At the r2SCAN+rVV10 level, FrCuNpSe₃ (Cmcm, No. 63) shows a net spin moment of 0.0 Bohr magnetons per atom.

According to r2SCAN+U, NaBiMnF₆ (P-31c, No. 163) has a net spin moment of 0.0 Bohr magnetons per atom.

According to DFT (r2SCAN), Sr₃IrO₆ (P1, No. 1) has a net spin moment of 0.0 Bohr magnetons per atom.

According to DFT (r2SCAN), SrY3Fe (Pm-3m) has a net spin moment of 0.0 Bohr magnetons per atom.

According to r2SCAN+rVV10, CuZnCr4Te8 (F-43m) has a net spin moment of 0.8 Bohr magnetons per atom.

At the r2SCAN+U level, CaNiPd₃O₈ (R-3m, No. 166) shows a net spin moment of 0.0 Bohr magnetons per atom.

At the DFT (r2SCAN) level, V₃Cr (R-3m, No. 166) shows a net spin moment of 0.0 Bohr magnetons per atom.

According to DFT (r2SCAN), SrCa₂SbO₆ (P1, No. 1) has a net spin moment of 0.0 Bohr magnetons per atom.

According to r2SCAN+rVV10, Cs₂TaI₅Cl (I4mm, No. 107) has a net spin moment of 0.0 Bohr magnetons per atom.

At the DFT (r2SCAN) level, Ag₃ReCl₂F₆ (C2/m, No. 12) shows a net spin moment of 0.0 Bohr magnetons per atom.

According to DFT (r2SCAN), Ti₆RhPd (Cmmm, No. 65) has a net spin moment of 0.0 Bohr magnetons per atom.

At the DFT (r2SCAN) level, MnRh₅S (P4/mmm, No. 123) shows a net spin moment of 0.5 Bohr magnetons per atom.

At the DFT (r2SCAN) level, MnCr₂GeSe₆ (R3, No. 146) shows a net spin moment of 0.0 Bohr magnetons per atom.

According to DFT (r2SCAN), NpSn₃ (Pm-3m, No. 221) has a net spin moment of 0.0 Bohr magnetons per atom.

According to DFT (r2SCAN), Sr₂Cu(PO₄)₂ (C2/m, No. 12) has a net spin moment of 0.0 Bohr magnetons per atom.

According to DFT (r2SCAN), SrCoSn₂ (Cmcm, No. 63) has a net spin moment of 0.0 Bohr magnetons per atom.

According to DFT (r2SCAN), Mn4InGaC2 (P-6m2) has a net spin moment of 0.0 Bohr magnetons per atom.

At the DFT (r2SCAN) level, MnGe2 (C2/m) shows a net spin moment of 0.0 Bohr magnetons per atom.

According to DFT (r2SCAN), Ti₃Ta₃Sn₂ (Pmm2, No. 25) has a net spin moment of 0.5 Bohr magnetons per atom.

According to DFT (r2SCAN), MnFeGa (Pnma, No. 62) has a net spin moment of 0.0 Bohr magnetons per atom.

At the DFT (r2SCAN) level, MgNbNi₆ (P4/mmm, No. 123) shows a net spin moment of 0.1 Bohr magnetons per atom.

At the DFT (r2SCAN) level, Sc4SiSe2 (Cmcm) shows a net spin moment of 0.1 Bohr magnetons per atom.

According to DFT (r2SCAN), MnFeRh₄Ga₂ (P4/mmm, No. 123) has a net spin moment of 1.1 Bohr magnetons per atom.

According to DFT (r2SCAN), HfFeRhAl (F-43m, No. 216) has a net spin moment of 0.0 Bohr magnetons per atom.